r²SCAN predicts that Rh9V2W (space group R-3m, no. 166) has a mean Bader basin volume (V) of 9.2 Å³, a mean Bader basin volume (W) of 12.9 Å³ and a mean Bader basin volume (Rh) of 14.7 Å³.

r2SCAN+rVV10 predicts that CCl4CuGaO (space group P-1, no. 2) has a mean Bader basin volume (Cu) of 14.3 Å³, a mean Bader basin volume (Ga) of 10.9 Å³, a mean Bader basin volume (C) of 11.9 Å³, a mean Bader basin volume (O) of 18.8 Å³ and a mean Bader basin volume (Cl) of 31.1 Å³.

r²SCAN predicts that KLiN2H4S2O6 (space group P21) has a mean Bader basin volume (K) of 20.0 Å³, a mean Bader basin volume (Li) of 3.1 Å³, a mean Bader basin volume (N) of 15.8 Å³, a mean Bader basin volume (H) of 3.2 Å³, a mean Bader basin volume (S) of 3.9 Å³ and a mean Bader basin volume (O) of 17.9 Å³.

r²SCAN gives Au2Mg5 (space group Ibam, no. 72) a mean Bader basin volume (Mg) of 7.3 Å³ and a mean Bader basin volume (Au) of 49.8 Å³.

r2SCAN+rVV10 gives Tl2AgI3 (space group R-3) a mean Bader basin volume (Tl) of 30.5 Å³, a mean Bader basin volume (Ag) of 21.8 Å³ and a mean Bader basin volume (I) of 41.1 Å³.

r²SCAN gives Ge4La3Ni2Rh2 (space group Immm, no. 71) a mean Bader basin volume (La) of 21.6 Å³, a mean Bader basin volume (Rh) of 18.8 Å³, a mean Bader basin volume (Ni) of 18.2 Å³ and a mean Bader basin volume (Ge) of 20.0 Å³.

r2SCAN+rVV10 predicts that Rb2NbI4Cl2 (space group C2/m) has a mean Bader basin volume (Rb) of 29.3 Å³, a mean Bader basin volume (Nb) of 14.2 Å³, a mean Bader basin volume (I) of 46.8 Å³ and a mean Bader basin volume (Cl) of 31.3 Å³.

r²SCAN gives NPSc3 (space group Cmcm, no. 63) a mean Bader basin volume (Sc) of 11.5 Å³, a mean Bader basin volume (P) of 27.8 Å³ and a mean Bader basin volume (N) of 15.0 Å³.

r²SCAN gives F4NaYb (space group P1, no. 1) a mean Bader basin volume (Na) of 8.1 Å³, a mean Bader basin volume (Yb) of 11.2 Å³ and a mean Bader basin volume (F) of 12.7 Å³.

r²SCAN predicts that Al2Si4Sr3 (space group C2/m, no. 12) has a mean Bader basin volume (Sr) of 19.8 Å³, a mean Bader basin volume (Al) of 9.8 Å³ and a mean Bader basin volume (Si) of 33.7 Å³.

r²SCAN predicts that Au2B2SSe3 (space group C2, no. 5) has a mean Bader basin volume (Au) of 22.2 Å³, a mean Bader basin volume (B) of 6.5 Å³, a mean Bader basin volume (Se) of 22.5 Å³ and a mean Bader basin volume (S) of 20.2 Å³.

r2SCAN+rVV10 predicts that C10H15NO2S (space group P21) has a mean Bader basin volume (C) of 8.2 Å³, a mean Bader basin volume (H) of 6.5 Å³, a mean Bader basin volume (O) of 18.8 Å³, a mean Bader basin volume (N) of 17.5 Å³ and a mean Bader basin volume (S) of 6.3 Å³.

r²SCAN predicts that Ca3N7P3 (space group P2/c, no. 13) has a mean Bader basin volume (Ca) of 12.7 Å³, a mean Bader basin volume (P) of 3.3 Å³ and a mean Bader basin volume (N) of 16.1 Å³.

r2SCAN+U predicts that CoKO3Rb (space group P2_1/m, no. 11) has a mean Bader basin volume (Rb) of 23.0 Å³, a mean Bader basin volume (K) of 18.4 Å³, a mean Bader basin volume (Co) of 8.1 Å³ and a mean Bader basin volume (O) of 15.0 Å³.

r2SCAN+rVV10 gives NH4(H2O2)F (space group Pnma) a mean Bader basin volume (N) of 15.3 Å³, a mean Bader basin volume (H) of 2.1 Å³, a mean Bader basin volume (O) of 16.0 Å³ and a mean Bader basin volume (F) of 15.8 Å³.

r²SCAN predicts that CrTiV2 (space group P4/mmm, no. 123) has a mean Bader basin volume (Ti) of 12.8 Å³, a mean Bader basin volume (V) of 14.6 Å³ and a mean Bader basin volume (Cr) of 15.0 Å³.

r2SCAN+rVV10 predicts that Rb3NdDy2S6 (space group C2/m) has a mean Bader basin volume (Rb) of 27.3 Å³, a mean Bader basin volume (Nd) of 19.1 Å³, a mean Bader basin volume (Dy) of 15.9 Å³ and a mean Bader basin volume (S) of 33.0 Å³.

r2SCAN+rVV10 predicts that Ba2CeCu2Se5 (space group C2/m, no. 12) has a mean Bader basin volume (Ba) of 26.6 Å³, a mean Bader basin volume (Ce) of 19.3 Å³, a mean Bader basin volume (Cu) of 14.5 Å³ and a mean Bader basin volume (Se) of 31.5 Å³.

r2SCAN+rVV10 predicts that C22H10N8PtS8 (space group P-1, no. 2) has a mean Bader basin volume (Pt) of 20.9 Å³, a mean Bader basin volume (C) of 10.0 Å³, a mean Bader basin volume (N) of 18.6 Å³, a mean Bader basin volume (H) of 7.3 Å³ and a mean Bader basin volume (S) of 22.4 Å³.

r²SCAN predicts that Au2HgTh (space group Fm-3m, no. 225) has a mean Bader basin volume (Th) of 20.9 Å³, a mean Bader basin volume (Au) of 23.6 Å³ and a mean Bader basin volume (Hg) of 22.2 Å³.

r²SCAN gives Cu3Sn6Y2 (space group I4mm, no. 107) a mean Bader basin volume (Y) of 17.0 Å³, a mean Bader basin volume (Cu) of 16.7 Å³ and a mean Bader basin volume (Sn) of 27.1 Å³.

r²SCAN predicts that IrMg3 (space group P6_3/mmc, no. 194) has a mean Bader basin volume (Mg) of 7.0 Å³ and a mean Bader basin volume (Ir) of 52.7 Å³.

r²SCAN predicts that FeRuScTa (space group P4mm, no. 99) has a mean Bader basin volume (Sc) of 10.2 Å³, a mean Bader basin volume (Ta) of 14.0 Å³, a mean Bader basin volume (Fe) of 16.7 Å³ and a mean Bader basin volume (Ru) of 20.6 Å³.

r²SCAN predicts that LaRhZn2 (space group Pmmn, no. 59) has a mean Bader basin volume (La) of 22.5 Å³, a mean Bader basin volume (Rh) of 22.7 Å³ and a mean Bader basin volume (Zn) of 16.1 Å³.

r²SCAN gives CaO3Sn (space group C2/c, no. 15) a mean Bader basin volume (Ca) of 12.0 Å³, a mean Bader basin volume (Sn) of 9.6 Å³ and a mean Bader basin volume (O) of 13.7 Å³.

r2SCAN+U predicts that CoNa3O8Sc3 (space group R-3m, no. 166) has a mean Bader basin volume (Na) of 8.0 Å³, a mean Bader basin volume (Co) of 7.1 Å³, a mean Bader basin volume (Sc) of 8.4 Å³ and a mean Bader basin volume (O) of 15.1 Å³.

r²SCAN gives B3Ir2 (space group P6_3/mmc, no. 194) a mean Bader basin volume (Ir) of 15.7 Å³ and a mean Bader basin volume (B) of 6.5 Å³.

r²SCAN predicts that Ca12PdZn6 (space group Im-3) has a mean Bader basin volume (Ca) of 19.2 Å³, a mean Bader basin volume (Pd) of 79.0 Å³ and a mean Bader basin volume (Zn) of 42.0 Å³.

r²SCAN gives Mg2PdSc2 (space group I4/mmm, no. 139) a mean Bader basin volume (Sc) of 14.0 Å³, a mean Bader basin volume (Mg) of 24.2 Å³ and a mean Bader basin volume (Pd) of 29.2 Å³.

r²SCAN gives AuO4P (space group I-4, no. 82) a mean Bader basin volume (Au) of 18.8 Å³, a mean Bader basin volume (P) of 2.9 Å³ and a mean Bader basin volume (O) of 13.3 Å³.

r²SCAN gives LaPd2Pt (space group P4/mmm, no. 123) a mean Bader basin volume (La) of 17.6 Å³, a mean Bader basin volume (Pd) of 17.9 Å³ and a mean Bader basin volume (Pt) of 21.1 Å³.

r²SCAN gives Mg2Ni2Zn (space group P4/mbm, no. 127) a mean Bader basin volume (Mg) of 6.1 Å³, a mean Bader basin volume (Ni) of 21.5 Å³ and a mean Bader basin volume (Zn) of 18.6 Å³.